DFT results

Within DFT (r2SCAN), ScHfSi (Pmc21) is found to have a density of 7.16 g/cm³, an energy above competing phases of 121 meV/atom, a cohesive energy of 5.65 eV/atom and a states at Fermi level of 0.74 per eV per atom.
SnP2O7 (R-3) was studied in DFT (r2SCAN), where its density equals 3.51 g/cm³, its energy above competing phases equals 6 meV/atom and its cohesive energy equals 5.22 eV/atom.
GaSn2O3(BO3) (P21/c) was studied in r2SCAN+rVV10, where its density equals 5.76 g/cm³ and its cohesive energy equals 5.33 eV/atom.
Within DFT (r2SCAN), CuIr2O5 (P63/mmc) is found to have a density of 9.77 g/cm³, an energy above competing phases of 294 meV/atom, a cohesive energy of 4.65 eV/atom and a states at Fermi level of 0.49 per eV per atom.
CuO2 (C2/c) was studied in r2SCAN+U, where its density equals 5.22 g/cm³ and its energy above competing phases equals 189 meV/atom.
Within DFT (r2SCAN), Ta6NbBi (Pmm2) is found to have a density of 15.30 g/cm³, a cohesive energy of 7.02 eV/atom and a states at Fermi level of 0.46 per eV per atom.
ZrTiGe2N5 (Cmcm) was studied in DFT (r2SCAN), where its density equals 6.42 g/cm³, its energy above competing phases equals 322 meV/atom, its cohesive energy equals 5.34 eV/atom and its states at Fermi level equals 0.15 per eV per atom.
PmUSn3 (Pmma) was studied in DFT (r2SCAN), where its density equals 8.87 g/cm³, its energy above competing phases equals -5 meV/atom and its states at Fermi level equals 0.50 per eV per atom.
Within r2SCAN+rVV10, BiScO2 (P-1) is found to have a density of 6.31 g/cm³, an energy above competing phases of 97 meV/atom and a cohesive energy of 5.74 eV/atom.
Ag4MnO3S (P1) was studied in r2SCAN+rVV10, where its density equals 6.94 g/cm³, its energy above competing phases equals 96 meV/atom, its cohesive energy equals 3.95 eV/atom and its states at Fermi level equals 0.13 per eV per atom.
Yb2MoN4 (P21/c) was studied in DFT (r2SCAN), where its density equals 8.30 g/cm³, its energy above competing phases equals 53 meV/atom, its cohesive energy equals 5.19 eV/atom and its states at Fermi level equals 0.42 per eV per atom.
Nb2PdSn2 (P63/mmc) was studied in DFT (r2SCAN), where its density equals 8.90 g/cm³, its energy above competing phases equals 275 meV/atom, its cohesive energy equals 4.75 eV/atom and its states at Fermi level equals 0.61 per eV per atom.
Within r2SCAN+rVV10, TiIr2O7 (P21/c) is found to have a density of 8.31 g/cm³, an energy above competing phases of 76 meV/atom, a cohesive energy of 5.54 eV/atom and a states at Fermi level of 0.24 per eV per atom.
FrMoO3F (P41) was studied in r2SCAN+rVV10, where its density equals 6.27 g/cm³ and its energy above competing phases equals -2 meV/atom.
Within r2SCAN+rVV10, Mg5Se3S2 (P-1) is found to have a density of 3.67 g/cm³, an energy above competing phases of 12 meV/atom and a cohesive energy of 3.89 eV/atom.
Within r2SCAN+rVV10, ScPtGe2As5 (P-1) is found to have a density of 6.51 g/cm³, an energy above competing phases of 76 meV/atom, a cohesive energy of 4.26 eV/atom and a states at Fermi level of 0.05 per eV per atom.
Within DFT (r2SCAN), Rh2MnAl (P4/mmm) is found to have a density of 8.77 g/cm³, an energy above competing phases of 15 meV/atom, a cohesive energy of 5.26 eV/atom and a states at Fermi level of 0.43 per eV per atom.
TiRu2P3 (Pnma) was studied in r2SCAN+rVV10, where its density equals 6.67 g/cm³, its energy above competing phases equals 110 meV/atom, its cohesive energy equals 5.63 eV/atom and its states at Fermi level equals 0.41 per eV per atom.
Within r2SCAN+U+rVV10, Bi2CuCoO6 (P21/m) is found to have a density of 8.04 g/cm³ and an energy above competing phases of 39 meV/atom.
Within DFT (r2SCAN), Al2V3S6 (P-31c) is found to have a density of 3.62 g/cm³, an energy above competing phases of 86 meV/atom and a cohesive energy of 4.74 eV/atom.
Within DFT (r2SCAN), Ti6VFe5N2 (R-3m) is found to have a density of 6.13 g/cm³, an energy above competing phases of 28 meV/atom, a cohesive energy of 5.40 eV/atom and a states at Fermi level of 0.51 per eV per atom.
Within DFT (r2SCAN), La2MgCo4 (Cmmm) is found to have a density of 6.26 g/cm³, an energy above competing phases of 226 meV/atom, a cohesive energy of 3.90 eV/atom and a states at Fermi level of 0.95 per eV per atom.
Within DFT (r2SCAN), CdZn4O5 (Cmc21) is found to have a density of 6.16 g/cm³, an energy above competing phases of 14 meV/atom and a cohesive energy of 3.66 eV/atom.
Pt3CuIn2 (P6/mmm) was studied in DFT (r2SCAN), where its density equals 12.51 g/cm³, its energy above competing phases equals 198 meV/atom, its cohesive energy equals 4.59 eV/atom and its states at Fermi level equals 0.67 per eV per atom.